Calculated properties

When H in an interstitial position in rutile TiO₂ (space group No. 136) (charge 0, spin 1/2, about C1 symmetry, nucleus: Ti with 6 O at 1.91 to 2.00 Å, 3.5 Å from the atom with the most spin) is calculated with DD-PBE0 on HSE06 geometries (remark: hardly checked against measurements for such a metal; the orbital term is left out, and may be large), the axial ⁴⁷Ti hyperfine coupling b (A∥ = a + 2b) is -0.61 MHz.
We ran HSE06 on the Ti-vacancy pair (Ti_Hf–V_O) in baddeleyite-type HfO₂ (charge +1, spin 1/2, on the O site with 3 Hf at a mean 2.08 Å, about C1 symmetry, nucleus: Ti with 6 O at 1.96 to 2.28 Å, part of the defect and with the most spin) (remark: transition-metal guests' couplings missed their lab check; the orbital term is left out, and may be large) and found that its axial ⁴⁷Ti hyperfine coupling b (A∥ = a + 2b) is 16.5 MHz.
We ran HSE06 on Ti on Si's site next to a vacancy of N in beta-Si3N4 (space group P63/m) (charge -2, spin 1/2, on the N site with 3 Si at a mean 1.74 Å, about Cs symmetry, nucleus: Ti with 3 N at 2.00 to 2.02 Å, part of the defect and with the most spin) (remark: transition-metal guests' couplings missed their lab check; the orbital term is left out, and may be large) and found that its axial ⁴⁷Ti hyperfine coupling b (A∥ = a + 2b) is -11.8 MHz.